Computed values

Crystal & Space group & Case & Theory & Remark & Result & expt. \\
\hline
Cu2BiS3 & #14 & +0.75% [100] uniaxial strain & PBEsol & - & unit-cell parameter a 6.864 Å; cell parameter along the b axis 6.558 Å; c 12.85 Å; density 5.693 g/cm3; avg. NN distance r_NN 2.263 Å; shortest S–X distance (X in the first shell) 2.120 Å & - \\
NaO & #71 & (010) biaxial strain, ε = -1.2% & PBE & - & static relative permittivity 5.1 & - \\
Ge2Si3 & Cm & -3% biaxial strain in the (010) plane & GFN1-xTB (tight binding) & - & ΔE vs. the undeformed cell 20.05 meV per atom; mean biaxial stress (tension positive) -4.565 GPa & - \\
Zn2Sc3AlO8 & #166 & - & PBEsol & - & unit-cell parameter a 6.101 Å; c 14.63 Å; density 4.444 g/cm3; avg. NN distance r_NN 1.985 Å; shortest Al–X distance (X in the first shell) 1.965 Å; longest center-to-vertex distance in the Al coordination polyhedron 1.965 Å & - \\
Ti2Si3C5 & #156 & - & PBE & doubtful & hole effective mass (harmonic mean over directions) 0.894 m0 & - \\
WC-type CrC & P-6m2 & -3% biaxial strain in the (0001) plane, other dimensions held & PBE & - & lowest Γ-point phonon frequency excluding acoustic modes (imaginary reported as negative) 612.7 cm-1 & - \\
cubic PbHfO3 & #221 & - & SevenNet-l3i5 (machine-learned potential) & - & formation energy from the elements -2.55 eV atom⁻¹ & - \\
wurtzite MgTe & - & - & PBE & - & hole effective mass (harmonic mean over directions) 0.455 m0 & - \\
BaMoP2O8 & #12 & (001) biaxial strain, ε = +0.8% & PBE & - & net magnetization 0.17 μ_B/atom & - \\
C14 Be2Fe & P63/mmc & - & PBEsol & - & average DOS within approximately ±0.4 eV of the Fermi level 0.393 states/eV per atom; spin polarization around the Fermi energy -11.34 %; largest atomic spin magnetic moment 1.824 Bohr magnetons & - \\
zinc-blende WN & - & - & rSCAN & - & formation energy from the elements 0.14 eV atom⁻¹ & WN (phase not stated): formation enthalpy -24 kJ/mol \\
Zn3P2 & #206 & - & PBE & - & unit-cell parameter a 11.45 Å; density 4.564 g/cm3; avg. NN distance r_NN 2.382 Å & Zn3P2 (tetragonal, P42/nmc): density 4.55 g/cm³ (286 K) \\